Simulation summary

At the PBE0-D3(BJ)/SMD//B3LYP-D4 level, Si–O scission in SiO₂ by F⁻(aq) with NH₄⁺(aq) (cluster model: Si(OSiH₃)(OH)₂-OH) (3 further explicit waters, etchant at 1 mol/L, its parts already together, associative path) (remark: this method missed its lab check; the change with temperature is unreliable) shows a common logarithm of the transition-state theory (TST) rate per bond per second with 1 molar pre-associated etchant at 80 °C of 2.9. At the r2SCAN level, an O atom (bonded to 1 In and 2 Zn; to 3 In and 1 Zn without the defect; 3.70 Å from the defect) at an O vacancy (charge +2; the missing O was bonded to 1 In and 3 Zn; nearest metals Zn at 1.9 Å, Zn at 2.3 Å, Zn at 2.4 Å, In at 2.5 Å and In at 3.3 Å) in amorphous In-Zn oxide (In:Zn = 2:1) (remark: not checked against measurements; a learned potential made the glass; without the cell's charged background, about 0.2 eV higher per unit of positive charge; with the core hole its sign may differ) shows an O 1s XPS binding energy shift (initial-state approximation) referenced to the mean of all O sites in the defect-free film of 0.07 eV and an initial-state chemical shift of the O 1s XPS binding energy from the same atom's defect-free value of 0.46 eV. According to r2SCAN+rVV10, one Nb atom on a free-standing 1H-MoTe₂ sheet with an isolated Mo vacancy (remark: this method missed its lab check) has a −ΔE_ads at the most stable site, relative to the free atom of 11.14 eV, a saddle-point energy for permeation relative to the free atom of -3.98 eV, a most favorable site energy measured from bulk niobium of -4.38 eV, an energy at the through-sheet saddle point with respect to bulk niobium of 2.78 eV, a lowest-energy-site energy with respect to an adatom on the pristine monolayer of -8.98 eV and an energy of the penetration transition state referenced to the adatom on the pristine sheet of -1.82 eV. According to PBEsol with a finer k-mesh on r2SCAN+rVV10 geometries, a shorted capacitor of wurtzite Al0.86B0.14N (0001) between N-ended VN(111) electrodes (8 cation planes thick, ordered alloy with zigzag chains of the rarer cation, rock-salt VN strained to fit the film, single domain) (remark: the same calculation in r2SCAN+rVV10 missed its lab check; an electrode reconstructed; an interface reacted; sensitive to spin; includes any change in the interface's bonding) has a Φ_n(P away from electrode) − Φ_n(P toward electrode) of 0.19 eV. At the r2SCAN+rVV10 level, MoO2Cl2 adsorbed on GaN(0001), with H on three in four of the top Ga atoms (coverage 0.95 per nm², intact) (remark: the slab has an unscreened polarization field; at best metastable, as a reacted form is lower in r2SCAN+rVV10; a bond of the surface opens) shows a shortest adsorbate–surface O–Ga distance of 2.05 Å, a shortest adsorbate–surface Mo–H distance of 1.93 Å, a maximum adsorption-induced Mo–O bond length change of 0.051 Å and a maximum adsorption-induced Mo–Cl bond length change of 0.022 Å. According to RPBE + transition-state theory with a kT/h prefactor, an O-vacancy center near the interface of a nitrided SiO₂ gate dielectric on polar-oriented 4H-SiC (2.3 Å into the amorphous SiO2 from interface 1, the Si face, (0001), of 4H-SiC against nitrided SiO2, total charge 0, reaction: among the atoms of Si-Si + HF, a step that breaks Si-Si and F-H and forms Si-H, Si-H and Si-F) (remark: one path at one site in one model; a more direct path may be much lower; not checked against measurements) has a log10 k_f (k_f in s⁻¹, ZPE-corrected) at 125 °C of -7.5, a log10 k_f (k_f in s⁻¹, ZPE-corrected) at 400 °C of 1.0, a log10 of the ZPE-corrected reverse rate constant in s⁻¹ at 125 °C of -1.7 and a log10 of the ZPE-corrected reverse rate constant in s⁻¹ at 400 °C of 4.5. According to PBEsol, CoAl [Pm3̄m] (in biaxial tension in (111), equal strains in the plane, free along its normal) (remark: not checked against measurements) has a theoretical strength σ_th under biaxial loading (first maximum of true stress vs. strain) of 35.4 GPa and a biaxial engineering strain ε_peak corresponding to the peak stress of 20 %. At the PBEsol on HSE06 geometries level, the titanium–nitrogen complex (Ti_Hf–N_O) in HfZrO₄ [Pc] (polar orthorhombic phase, Hf and Zr in alternate (001) planes, charge 0, spin 1/2, on the O site with 2 Hf and 1 Zr at a mean 2.11 Å, about C1 symmetry, nucleus: Ti with 1 N at 1.94 Å and 6 O at 2.02 to 2.32 Å, part of the defect, 1.94 Å from the atom with the most spin) (remark: this charge is never the stable one) shows a local spin population from Voronoi analysis of -0.008 electrons. At the r2SCAN+rVV10 level, the band of the umbrella of CH3 bonded to Si (3 modes per cell) at the reacting site after the step SiMe3(NMe2) → SiMe3* + NMe2* on Mo(110)-(2×1)-O with O in threefold hollows at half-monolayer coverage (1.1 nm² cell) (remark: such values missed their lab check in r2SCAN+rVV10; the product may have lower forms) shows a harmonic freq. (intensity-weighted avg.) of 1269 cm^-1 and a harmonic vibrational frequency upon H-to-D isotopic substitution of 1000 cm^-1. At the HSE06 level, the nitrogen–arsenic complex (N_C–As_Si) in 4H-SiC (in its lowest form at each charge) (remark: not checked against measurements) shows an ε(+1/0) − E_VBM at ΔV/V = +1.5% (hydrostatic) of 1.731 eV, a defect level E(+1/0) − E_v, (001) biaxial strain of +2% of 1.525 eV, a Fermi level above E_V at which the stable charge state changes between +1 and 0, for the lowest-energy defect orientation at -1% strain under uniaxial stress along [100] of 1.705 eV and a Fermi level above E_V at which the stable charge state changes between +1 and 0, for the lowest-energy defect orientation at +1% strain under uniaxial stress along [100] of 1.690 eV. According to r2SCAN+rVV10, an O atom (bonded to C, and to Cu of the surface) of intact adsorbed HCOOH on bare, unpassivated (111) Cu₂O (coverage 0.81 per nm²) (remark: another termination may be more stable; the surface is metastable, as it has a lower form; partly dissociated, with a bond stretched by over 18%; includes a rearrangement of the slab) has an O–C bond length of 1.25 Å, an O–Cu bond length to the surface of 1.85 Å and a height z (z = 0 at the top heavy atom of the adsorbate-free surface) of 1.3 Å. According to RPBE//r2SCAN+rVV10, the removal of one surface atom as H2O(g) on initially pristine α-MoO₃(010) with HF adsorbed at 7.0 nm⁻² (1.29 nm² cell) (remark: not checked against measurements; a rebuilt layer, which a real surface needn't reach; an upper bound; the slab may be too thin) has an E_removal (easiest site found, any ligands from the surface) of 0.63 eV. At the r2SCAN+rVV10 level, the reaction Si-O + HBr → Si-Br + H-O of one molecule with one Si-O bond in a-Si₄O₅N₂ (at the bond with the lowest transition state found) (remark: barely checked against measurements; a learned potential made the glass; probably about 0.2 eV too low, to judge by coupled cluster on molecules) shows an activation energy E_a from the lowest-energy pre-reaction state at the bond of 0.35 eV. At the r2SCAN level, an O atom (bonded to 1 In and 2 Ga; 3.69 Å from the defect) at interstitial H (charge +1; as a hydroxyl; nearest metals Ga at 2.4 Å, Ga at 2.7 Å, Ga at 2.7 Å, Ga at 3.4 Å and In at 3.5 Å) in amorphous indium gallium zinc oxide with an atomic ratio of In:Ga:Zn = 2:3:1 (remark: not checked against measurements; a learned potential made the glass; without the cell's charged background, about 0.2 eV higher per unit of positive charge; with the core hole its sign may differ) shows an O 1s XPS binding energy shift (initial-state approximation) referenced to the mean of all O sites in the defect-free film of -0.05 eV and an initial-state chemical shift of the O 1s XPS binding energy from the same atom's defect-free value of 0.21 eV. According to r2SCAN, an O atom (bonded to 1 In, 1 Ga and 2 Zn; 3.24 Å from the defect) at interstitial H (charge -1; as H on metal; nearest metals In at 1.8 Å, Zn at 1.9 Å, Ga at 2.7 Å, Zn at 2.8 Å and In at 3.6 Å) in amorphous indium gallium zinc oxide with an atomic ratio of In:Ga:Zn = 2:1:2 (remark: such values missed their lab check; a learned potential made the glass; usually not the lowest form at this charge; includes a lasting rearrangement of the glass) has a C_Q(¹⁷O) of -3.92 MHz and an electric field gradient asymmetry parameter of 0.44. At the r2SCAN ΔSCF on HSE06 geometries level, a Si atom (bonded to 1 H at 1.72 Å and 4 Si at 2.33 to 2.52 Å; bonded to the added H; 7.4 Å into the Si from the Si/SiO2 interface at the channel's upper face) at interstitial H (charge -1; 7.4 Å into the Si from the Si/SiO2 interface at the channel's lower face) in a stack of Hf₀.₅Zr₀.₅O₂/SiO₂ (IL)/Si(001) (remark: atoms' shifts narrowly missed their lab check; one small model of the interface; the frozen core made Si's shifts 12% too large in test molecules) shows a XPS binding-energy shift of Si 2p from the same atom's defect-free value of -0.44 eV. According to r2SCAN, a Ga atom (bonded to 4 O; 2.96 Å from the defect) at an O vacancy (charge +2; the missing O was bonded to 2 In and 1 Ga; nearest metals In at 1.4 Å, In at 2.5 Å, Zn at 2.9 Å, Ga at 3.0 Å and Zn at 3.3 Å) in amorphous indium gallium zinc oxide with an atomic ratio of In:Ga:Zn = 5:1:3 (remark: not checked against measurements; a learned potential made the glass; includes a lasting rearrangement of the glass; without the cell's charged background, about 0.2 eV higher per unit of positive charge; with the core hole its sign may differ) has a Ga 1s XPS binding energy shift (initial-state approximation) referenced to the mean of all Ga sites in the defect-free film of 0.18 eV and an initial-state chemical shift of the Ga 1s XPS binding energy from the same atom's defect-free value of 0.03 eV. According to PBEsol on r2SCAN geometries, osmium diffusion by exchange with a vacancy in IrO₂ [P4₂/mnm] (on Ir's site, paired with a vacancy of Ir, rich limits set by the pure elements or spontaneous vacancies, ignoring other compounds) (remark: the same calculation in r2SCAN missed its lab check; diffusion in real samples may be far faster) has a Q with thermal equilibrium vacancies (Ir-rich limit) of 7.64 eV and a Q with thermal equilibrium vacancies (O-rich limit) of 4.98 eV. According to RPBE//rev-vdW-DF2, the reaction SiH2I2* → SiH2I* + I* on Si-terminated PtSi(011) (axes b < a < c) precovered with 4.4 PF3 per nm² (1.58 nm² cell) (remark: the layer has a lower arrangement that the search missed; the surface itself rearranges; the layer rearranges into a higher form than its reference, and a lower one may exist; the search may have missed a lower arrangement of the layer; any barrier to entering the layer is left out) has an apparent activation energy relative to the gas-phase reactant of 2.03 eV. According to r2SCAN, monoclinic ZrO₂, space group P21/c, doped with gallium (6.25% of cation sites) and containing 1.56% compensating oxygen vacancies (clamped to the polar phase's (111) plane at +1% biaxial strain, in its own lowest orientation, one quasi-random Zr30Ga2O63 cell) (remark: not checked against measurements) has an energy above the polar Pca2_1 film of 34.2 meV per formula unit. At the HSE06 level, the silicon–magnesium complex (Si_N–Mg_Si) in β-Si₃N₄ [P6₃/m] (charge -2, spin 1/2, on the N site with 3 Si at a mean 1.74 Å, about Cs symmetry, nucleus: N with 2 Si at 1.65 to 1.66 Å and 1 Mg at 1.95 Å, 2.8 Å from the atom with the most spin, mean of 2 alike) shows a ¹⁴N principal hyperfine coupling constant (smallest in magnitude) of 11.2 MHz, a nitrogen-14 hyperfine interaction tensor eigenvalue with the middle absolute value of 11.3 MHz, a largest-magnitude principal component of the nitrogen-14 hyperfine interaction of 19.1 MHz and a core spin-polarisation contribution to the ¹⁴N Fermi contact term of -2.28 MHz. According to r2SCAN, an O atom (bonded to 1 Ga and 3 Zn; 2.64 Å from the defect) at an O vacancy holding one H (charge -1; as H on metal; the missing O was bonded to 1 Ga and 3 Zn; nearest metals Zn at 1.3 Å, Ga at 1.7 Å, Zn at 2.0 Å, Zn at 2.1 Å and Zn at 3.2 Å) in amorphous Ga-Zn mixed oxide with a molar Ga-to-Zn ratio of 1:2 (remark: such values missed their lab check; a learned potential made the glass; it may ionize in a larger cell; metals trap two of the electrons, and in HSE06 such forms are almost never as stable as charge +1) has a C_Q(¹⁷O) of 2.57 MHz and an electric field gradient asymmetry parameter of 0.65. At the LAK with a full core hole on r2SCAN geometries level, an O atom (neighbours Zn at 1.98 Å (which has 4 O), In at 2.05 Å (6 O), In at 2.13 Å (5 O)) in amorphous indium gallium zinc oxide with an atomic ratio of In:Ga:Zn = 4:1:1 (defect-free, quenched sample 5, 1 eV broadening, energy scale calibrated to ZnO's measured peak) (remark: such values missed their lab check; a learned potential made the glass) shows an oxygen K-edge photoabsorption onset (defined by σ reaching 0.25 Mb) of 531.30 eV, a center of mass of the O K-edge XAS spectrum between 528 and 548 eV of 538.34 eV, a position of the 1st of 3 absorption peaks at the O K edge of 532.9 eV, an O K-edge absorption peak energy (2nd of 3 peaks) of 537.9 eV and an energy of the 3rd of 3 absorption maxima at the oxygen K edge of 541.7 eV. At the PBEsol on r2SCAN geometries level, substitutional Mn solute on the Au site at a coherent (111) twin boundary in Au [Fm3̄m] (remark: not checked against measurements) shows an E_seg at the site nearest the fault plane, negative for binding of 0.026 eV and a ΔE_seg (most favorable site near the fault, negative = segregation favored) of 0.003 eV.